DFT results

At the r2SCAN level, Co2Si on GaAs(001) shows a γ_int of 1.66 J m⁻².
According to r2SCAN+rVV10, cubic GaP(111)B covered by cubic Na2S(111) has a separation work of 0.93 J m⁻², a minimum interfacial distance of 2.21 Å and an interface dipole barrier of -1.93 eV.